DFT results

PBE0-D3(BJ) gives the gas-phase reaction MoOF3 → MoOF2 + F a reaction enthalpy at 298 K of 442.9 kJ mol⁻¹ and a ΔrS at 298 K, 1 bar of 124 J/(mol K).
HSE06-D3(BJ)//r2SCAN+rVV10 with a ωB97M-V cluster correction gives the reaction AsH2C(CH3)3(g) → AsHC(CH3)3* + H* (dissociative adsorption) at two bonded surface atoms (bare Si and bare Si) on otherwise H-terminated Si(110) (1.25 nm² cell) (remark: r2SCAN+rVV10 missed its lab check on barriers) a barrier height referenced to the adsorbed state of 0.87 eV, an E<sub>TS</sub> − E(separated reactants) of -0.47 eV and an E<sub>a</sub>,rev of 1.87 eV.
DFT-r2SCAN gives oxygen vacancy near the a-Al<sub>2</sub>O<sub>3</sub>/a-InGa<sub>3</sub>Zn<sub>2</sub>O<sub>8</sub> interface (5.0 Å into the amorphous InGa3Zn2O8 from interface 2, at a site bonded to 2 Ga + 2 Zn, Fermi level at the VBM of amorphous InGa3Zn2O8, against O2 molecules) (remark: one site in one model; not converged with the cell's size; a lower structure may be missing; not checked against measurements) a defect formation energy in charge state +2 of 0.07 eV.
transition-state theory on r2SCAN+rVV10 gives the reaction O-WF5* + SiH4 → O-WHF4* + SiH3F (ligand swap with a co-reactant; following O-H* + WF6 → O-WF5* + HF; the grafted W is bonded to one O of the surface) on α-cristobalite SiO2(101) with 4.9 single silanols per nm² (1.63 nm² cell) (remark: not checked against measurements) a log₁₀ of the first-order rate constant for reaction from the adsorbed state, in s⁻¹, at 300 °C of 1.3 and a log₁₀ of the first-order rate constant for reaction from the adsorbed state, in s⁻¹, at 400 °C of 2.7.
HSE06 ΔSCF gives an N atom (bonded to 1 H at 1.01 Å and 3 Si at 1.77 to 2.02 Å; 2.6 Å from the defect's centre; 3.0 Å into the amorphous Si3N4 from the interface) at an N dangling bond (backed by two Si) (charge -1; 1.3 Å into the amorphous Si3N4 from the interface) in a stack of SiO<sub>2</sub>/Si<sub>3</sub>N<sub>4</sub> (model 2) (remark: atoms' shifts narrowly missed their lab check; one small model of the interface) a N 1s binding energy shift with respect to the same atom without the defect of -0.31 eV.
LC-ωPBE-D3(BJ)/SMD//B3LYP-D4 predicts that the aqueous-phase reaction of H3PO4 with GeF(OH)2(OSiH3) to form P(O)(OH)2(OGeF(OH)2) and SiH3(OH) (undissociated molecules at 1 mol/L in pure water, no explicit solvent) (remark: checked against only a few measurements) has a ΔG at 25 °C of 8.5 kJ mol⁻¹.
rev-vdW-DF2 on r2SCAN+rVV10 geometries gives one CO2 molecule in non-crystalline Si<sub>4</sub>O<sub>5</sub>N<sub>2</sub> (remark: not checked against measurements; a learned potential made the glass; for the intact gas, which may also react with the glass) an overall permeation barrier along the optimal minimum-energy path (MEP) through the glass, referenced to the isolated gas species (5-cell median) of 1.54 eV and a median E<sub>a</sub> for diffusion (highest transition state on the easiest route through the glass vs. the most stable site, n = 5 cells) of 1.96 eV.
HSE06-D3(BJ)//r2SCAN+rVV10 gives tetrakis(dimethylamido)hafnium adsorbed on hydroxyl-covered wurtzite ZnO(0001) (bridging OH coverage 5.6 nm⁻²) (1.08 nm² cell) (remark: not checked against measurements; includes a rearrangement of the surface; the polar slab has an unscreened field) an E<sub>ads</sub> of the molecule (negative = bound) of -3.50 eV.
RPBE//r2SCAN+rVV10 gives the reaction SiH4(g) + H* → SiH3* + H2(g) (exchange with a surface group; the molecule's H atom bonds to the surface group's H atom, and the rest of the molecule stays on the surface) at a surface P atom on H-covered In<sub>0.5</sub>Ga<sub>0.5</sub>P(001), 2×2 reconstructed (one H on each dimer, 1.28 nm² cell) (remark: not checked against measurements; one random arrangement of the alloy) a barrier height referenced to the adsorbed state of 1.67 eV, an E<sub>TS</sub> − E(separated reactants) of 1.82 eV, a reverse activation energy from the adsorbed products of 1.40 eV and an overall reaction barrier, maximum energy rise from any state to a subsequent state, including product desorption of 1.82 eV.
PBE0-D3(BJ) on r2SCAN+rVV10 geometries gives the reaction Si-C + HCl → Si-Cl + H-C of one molecule with one Si-C bond in Si<sub>36</sub>N<sub>22</sub>C<sub>28</sub>H<sub>54</sub> model of a-SiCN:H at 39 at% H (at one 1.85 Å bond picked as typical, with the attacked Si bonded to 1 H, 1 N and 2 C, and the leaving C to 1 H and 3 Si at angles of 106°, 110° and 116° to the bond) (remark: the glass is a bond-switching model) a calculated electronic gap of the cell at k = 0 before the gas molecule enters of 5.67 eV, a calculated E<sub>g</sub>(Γ) of the cell in the reactant complex of 5.64 eV and a calculated Γ–Γ gap of the periodic cell in the product configuration of 5.69 eV.
ωB97M-V//ωB97X-D3(BJ) predicts that gaseous MgCl(SH) (name: chloro(sulfanyl)magnesium) (remark: not checked against measurements) has an IE_v of 9.90 eV, an AIE of 9.63 eV, an EA_vert of 0.33 eV, an adiabatic electron affinity E<sub>ea</sub> of 0.87 eV and a vertical detachment energy of the anion of 1.59 eV.
B2GP-PLYP-D3(BJ)//ωB97X-D3(BJ) predicts that the gas-phase dissociative ionization e⁻ + SbBr2(NH2) → SbBr(NH2)⁺ + Br + 2 e⁻ (remark: not checked against measurements) has a thermochemical threshold at 0 K of 10.06 eV.
LC-ωPBE-D3(BJ)/SMD//B3LYP-D4 with no outer waters gives the aqueous conversion of [NiCl3(H2O)3] (octahedral, doublet) to [NiCl3(H2O)2] (square pyramidal, doublet) (balanced by liquid water) (remark: not checked against measurements; spin-contaminated) a Gibbs energy change under standard-state conditions at 25 °C of 11.4 kJ mol⁻¹.
DFT-r2SCAN predicts that an O atom (neighbours Ga at 1.88 Å (which has 5 O), Ga at 1.94 Å (5 O), Ga at 1.96 Å (5 O); 2.52 Å from the defect) at interstitial H (charge -1; as H on metal; nearest metals Ga at 1.6 Å, Ga at 2.1 Å, Ga at 2.8 Å, Ga at 2.8 Å and Ga at 3.5 Å) in amorphous Ga<sub>2</sub>O<sub>3</sub> (a-Ga<sub>2</sub>O<sub>3</sub>) (remark: not checked against measurements; a learned potential made the glass; usually not the lowest form at this charge; without the cell's charged background, about 0.2 eV higher per unit of positive charge; with the core hole its sign may differ) has an O 1s binding energy shift without final-state effects, relative to the O average in the defect-free film of -0.67 eV and a defect-induced initial-state shift in the O 1s binding energy of the same atom of -0.58 eV.
RPBE on rescaled PBEsol geometries gives the step along the [0-11] direction, of the type produced by an offcut toward (100), on the (211)-oriented surface of Mo (molybdenum) (Im-3m) (unreconstructed, one layer high, from the vicinal (12 5 5) surface with terraces 15.3 Å wide) (remark: such dipoles came out smaller than the few measured ones) a step-induced dipole moment μ per edge repeat (μ > 0 lowers the work function) of 0.152 D.
B2GP-PLYP-D3(BJ)//ωB97X-D3(BJ) gives the gas-phase dissociative electron attachment e⁻ + Mo(NtBu)Me → MoMe + NtBu⁻ (remark: not checked against measurements) a thermochemical threshold at 0 K of 4.21 eV.